- Al2 Ga2 Mg1 O8 Zn1 in Imm2, orthorhombic, -1.5% biaxial strain parallel to (001), zero out-of-plane strain: evGW0@r2SCAN strong optical absorption onset E<sub>onset</sub> at 10 μm⁻¹ 7.428 eV, reflectivity at 589 nm 6.669 %, refractive index at 589 nm 1.696, k (589 nm) 0.000, refractive index at 193 nm 1.886, k (193 nm) 0.000
- trirutile ZnTa<sub>2</sub>O<sub>6</sub>, biaxial ε<sub>∥</sub> = +1%, (100) plane: r2SCAN meta-GGA strong optical absorption onset E<sub>onset</sub> at 10 μm⁻¹ 3.929 eV, reflectivity at 589 nm 16.62 %, refractive index at 589 nm 2.376, k (589 nm) 0.000, refractive index at 193 nm 1.842, k (193 nm) 1.439
- Br6 K1 V1 in F-43m, cubic: HSE06 hybrid DFT strong optical absorption onset E<sub>onset</sub> at 10 μm⁻¹ 1.751 eV, reflectivity at 589 nm 30.38 %, refractive index at 589 nm 1.953, k (589 nm) 1.581, refractive index at 193 nm 1.141, k (193 nm) 0.939
- Cu2HgSnS4 in I-42m, at 8 GPa: GW (G₀W₀@HSE06) strong optical absorption onset E<sub>onset</sub> at 10 μm⁻¹ 1.960 eV, reflectivity at 589 nm 29.42 %, refractive index at 589 nm 3.255, k (589 nm) 0.584, refractive index at 193 nm 2.266, k (193 nm) 1.709
- CaSn2Se3 in P-3m1: r2SCAN meta-GGA strong optical absorption onset E<sub>onset</sub> at 10 μm⁻¹ 1.867 eV, reflectivity at 589 nm 42.41 %, k (589 nm) 0.852, refractive index at 193 nm 1.001, k (193 nm) 1.764
- monoclinic Ba<sub>2</sub>BiTaO<sub>6</sub>, uniaxially strained by -0.75% along [001]: GW (G₀W₀@HSE06) strong optical absorption onset E<sub>onset</sub> at 10 μm⁻¹ 4.476 eV, reflectivity at 589 nm 14.37 %, refractive index at 589 nm 2.221, k (589 nm) 0.000, refractive index at 193 nm 2.825, k (193 nm) 1.262
- Au2 Bi1 Cs4 P1 in Amm2, orthorhombic: MS0 strong optical absorption onset E<sub>onset</sub> at 10 μm⁻¹ 1.790 eV, reflectivity at 589 nm 32.82 %, refractive index at 589 nm 3.429, k (589 nm) 0.895, refractive index at 193 nm 1.171, k (193 nm) 1.024
- Al4 As3 Ga2 Sb3 in P3m1, trigonal: TASK strong optical absorption onset E<sub>onset</sub> at 10 μm⁻¹ 2.697 eV, reflectivity at 589 nm 28.36 %, refractive index at 589 nm 3.267, k (589 nm) 0.191, refractive index at 193 nm 1.517, k (193 nm) 2.612